Calculated properties

DFT (r2SCAN) gives Bi₂₄O₃₃(PO₄)₂ [No. 16] a calculated E_gap of 2.18 eV. As measured, ZnSnO3 (R3c) has a band gap of 3.4 eV. HSEsol gives LN-type ZnSnO₃ a calculated E_gap of 3.30 eV. DFT (r2SCAN) predicts that TiWB₂ [No. 26] has a calculated E_gap of 0.00 eV. hybrid DFT (HSE06) predicts that K₃SiTe₃ [No. 12] has a calculated E_gap of 2.62 eV.